Simulation summary

Within HSE06, substitutional Al at the Si site near the interface between SiO$_2$ and the polar faces of 4H-SiC (interface 1: SiO$_2$ on the (0001) Si-polar face of 4H-SiC, site 3.2 Å into the 4H-SiC, 4 C neighbours) (remark: one site in one model; a charge may be bound only by the small cell) is found to have a net spin moment (charge state 0) of 1 μB, a length of the Al atom's shortest bond, to C (charge state 0) of 1.976 Å, an intrinsic atomic orbital (IAO) charge of the Al atom (charge state 0) of 0.79 e and a largest Hirshfeld spin of one atom, on C (charge state 0) of 0.14 μB.

Within HSE06, the S$_{\mathrm{O}}$-Sn$_{\mathrm{Si}}$ complex in alpha-quartz SiO$_2$ in P3$_2$21 (most stable geometry for each charge state) (remark: not checked against measurements) is found to have a relaxation volume (charge +1, Fermi level at the valence band top) of 22.9 Å³ and a relaxation volume (charge +1, Fermi level at the conduction band bottom) of 39.7 Å³.

Within ωB97M-V//ωB97X-D3(BJ), the gas-phase protolysis Sb(N(CH3)2)3 + HCl → Sb(N(CH3)2)2Cl + HN(CH3)2 is found to have a reaction enthalpy at 298 K of -81.8 kJ/mol, a Gibbs energy of reaction at 100 °C and 1 bar of -96.1 kJ/mol, a Gibbs energy of reaction at 200 °C and 1 bar of -100.0 kJ/mol, a Gibbs energy of reaction at 300 °C and 1 bar of -103.7 kJ/mol and a Gibbs energy of reaction at 400 °C and 1 bar of -107.4 kJ/mol.

Si diffusion along the coincidence interface of Mo(001) with TiN(001) (matched at 8:9 surface cells, rotated by 45°, TiN strained by -0.7% and -0.7%) was studied in RPBE (remark: the same calculation in r2SCAN missed its lab check; an idealized interface), where its segregation energy from its most stable site in bulk Mo (negative if bound) equals -1.73 eV.

Within r2SCAN ΔSCF on HSE06 geometries, a Hf atom (bonded to 6 O at 1.98 to 2.35 Å; 3.7 Å into the amorphous HfO2 from the SiO2/HfO2 interface nearest the channel's lower face) in a stack of HfO$_2$/SiO$_2$ gate stack on Si(001) (remark: atoms' shifts narrowly missed their lab check; one small model of the interface; a final state kept from drawing electrons into an empty level; the frozen core made Hf's shifts 21% too large in test molecules) is found to have a core-level Hf 4f binding-energy shift (relative to the mean line inside the amorphous HfO2) of -0.23 eV.

The reaction HF(g) → HF(surface, split or whole) on hexagonal La$_2$O$_3$(0001), originally bare, with an adsorbed HF density of 11.6 nm⁻² (1.20 nm² supercell) was studied in RPBE//r2SCAN+rVV10 (remark: not checked against measurements; a rebuilt layer, which a real surface needn't reach), where its mean reaction energy (from zero up to this coverage) equals -1.71 eV and its mean reaction energy (from 7.5 per nm² up to this coverage) equals -1.13 eV.

Within PBEsol + non-self-consistent spin-orbit coupling on rescaled r2SCAN geometries, a freestanding 4.94-nm-thick (110)-oriented thin film of W in Im$\bar{3}$m (at 300 K, for charge transport in the [1$\bar{1}$$\bar{1}$] direction in a slab of 22 atomic planes) (remark: not checked against measurements) is found to have a ballistic conductance per width of 56.9 G₀/nm, a ballistic conductance per cross-sectional area of 0.897 ×10¹⁵ S/m², a ratio to the bulk's ballistic conductance per area of 1.03 and a ratio to the bulk's conductivity (at the same constant relaxation time) of 0.926.

Within BEEF-vdW on rev-vdW-DF2 geometries, an ordered monolayer of the amine C12H27N (R-NH2 → RNH2*, R = dodecyl) on bare Re(0001) (3.81 molecules per nm², 1 per cell) (remark: this kind of calculation missed its lab check; such changes were mostly too negative) is found to have a change in work function on coating of -2.66 eV.

a Ge dangling bond back-bonded to three Ge atoms near the Al$_2$O$_3$/Ge(001) interface (0.7 Å into the Ge from interface 1, the upper (001) face of Ge against Al2O3, total charge 0, reaction: Ge-H + H′2 → Ge-H′ + HH′) was studied in r2SCAN + transition-state theory with a kT/h prefactor (remark: one path at one site in one model; an end point may not be fully relaxed; more than one step, with one saddle converged; HSE06 and r2SCAN have different tops; not checked against measurements), where its log10 of the zero-point-corrected reverse rate per second (at 125 °C) equals 2.4 and its log10 of the zero-point-corrected reverse rate per second (at 400 °C) equals 6.9.

Within HSE06, a Sr$_{\mathrm{Zr}}$ center in antiferroelectric PbZrO$_3$ (each chemical potential set to the energy per atom of the pure element) (remark: a hybrid suits this metal reservoir poorly; not checked against measurements) is found to have a formation energy with Fermi level in mid gap of 4.11 eV, a most stable charge with Fermi level in mid gap of -2 e, a formation energy with Fermi level at valence band top (charge 0) of 6.48 eV and a formation energy with Fermi level at valence band top (charge -2) of 8.03 eV.

Within harmonic transition-state theory on r2SCAN+rVV10//rev-vdW-DF2, the reaction MoCl$_5$* + Si* → MoCl$_4$* + SiCl* on Si-terminated Mo$_3$Si(110) precovered with 8.9 Si per nm² (supercell area of 1.35 nm²) (remark: the same calculation in rev-vdW-DF2 missed its lab check on clean surfaces' barriers; it may split as it lands; may be too fast, as any rise to the separated fragments isn't counted) is found to have a log10 of the forward rate constant in s⁻¹ (200 °C, per site at unit coverages) of 3.4, a log10 of the forward rate constant in s⁻¹ (300 °C, per site at unit coverages) of 5.1 and a log10 of the forward rate constant in s⁻¹ (400 °C, per site at unit coverages) of 6.3.

the 8-formula-unit perovskite BaZrO$_3$ cell containing 1 Mg in place of Zr and 1 vacant O site (minimum-energy arrangement found, unstressed, SG P4mm, axes of the pseudocubic cell labeled a ≤ b ≤ c, single domain, T = 0 K, fixed strain) was studied in r2SCAN+rVV10 with PBEsol's Born charges and ε∞ (remark: this method missed its lab check; functionals disagree on whether it's polar; its symmetry isn't settled), where its mean static permittivity equals 39.5, its static permittivity along a equals 37.8, its static permittivity along b equals 37.8 and its static permittivity along c equals 42.9.

Within r²SCAN, V_As near the Al$_2$O$_3$/InAs(001) interface (In-terminated InAs) (distance into InAs from interface 1 of 5.1 Å, interface 1 being the upper (001) face of InAs with cation termination, against Al$_2$O$_3$, neighbours 4 In) (remark: one site in one model; the defect moves or rebonds away from this site; the same calculation in HSE06 missed its lab check) is found to have an effective correlation energy U (charge -2) of -0.03 eV.

PdSi in Pnma was studied in RPBE on rescaled r2SCAN geometries (remark: not checked against measurements), where its bulk ballistic conductance per area at 300 K (along [001]) equals 0.442 ×10¹⁵ S/m².

Within r²SCAN, the Ga$_{\mathrm{As}}$-Ga$_{\mathrm{As}}$ complex in zinc-blende GaAs (q = -2) (remark: such values missed their lab check; one k-point can split like atoms by about 0.3 eV) is found to have an initial-state As 3d binding-energy shift from the perfect crystal (mean over 2 atoms 3.5 Å from the defect's centre) of -0.69 eV, an initial-state As 3d binding-energy shift from the perfect crystal (one atom 4.5 Å from the defect's centre) of -0.48 eV and an initial-state As 3d binding-energy shift from the perfect crystal (mean over 4 atoms 5.2 Å from the defect's centre) of -0.45 eV.

An O atom (bonded to 2 In and 2 Zn at 1.96 to 2.47 Å) in amorphous In-Zn oxide (In:Zn = 1:3) (defect-free, quenched sample 7) was studied in LAK on r2SCAN geometries (remark: such values missed their lab check; a learned potential made the glass; the sign means little, as η is near 1), where its quadrupole coupling C_Q of ¹⁷O equals 1.55 MHz.